Simulation summary

Q: What does PET-OMat-S (machine-learned potential) give for tetragonal Y2RuFeSi2 (P-4m2)?
A: The ΔEf is -0.72 eV/atom.